Computed values

crystal; space group; theory; rigidity modulus [GPa]; Young's modulus of elasticity [GPa]
Mg2AlSbN4; Pmn21; r2SCAN meta-GGA; 79; 201